Computed values

| Crystal | Symmetry | System | Theory | Remark | Result |
|---|---|---|---|---|---|
| Al3 Co2 Pt1 Zr3(10-10) | P-62m | 6.0 Å slab | PBEsol+DMFT | - | max. long-lived d moment (PM state) 0.134 Bohr magnetons; largest instantaneous d-shell magnetic moment 1.432 Bohr magnetons; m*/m_band 1.081 |
| GaAlNSb | Cc | (010) surface, 7.5 Å film | r²SCAN+SOC | doubtful: it includes the strain energy of another functional's geometry | E_surf 0.64 J m-2 |
| Al2 As1 Sb1(010) | R-3m | 7.6 Å slab | DFT (r2SCAN) | - | electron work function 4.78 eV |
| Al2 As3 Ga1(100) | Pmn2_1 | 4.0 Å slab | DFT (PBEsol) | - | E_surf 0.64 J m-2 |
| Bi1 C1 Y3 | P4/mbm | - | PET-OMat-S (machine-learned potential) | - | volume per atom 23.8 Å³ per atom |
| Rh3IrGe4 | Pm | neutral Ir interstitial, 32-atom cell | SG4 | - | D(E) averaged from about 0.4 eV below to about 0.4 eV above E_F 0.404 states/eV per atom |
| C3 Cr2 N1 Ti2(11-20) | R-3m | 4.4 Å slab | DFT (r2SCAN) | - | mean NN distance 1.971 Å; film thickness t from the outermost nuclear positions 3.086 Å; shortest interatomic contact 1.902 Å |
| La6 Sb5 Se1 | C2/m | K_La center (site 1 of 2), 1 of 18 replaced | BEEF-vdW | - | D(E) averaged from about 0.4 eV below to about 0.4 eV above E_F 0.204 states/eV per atom |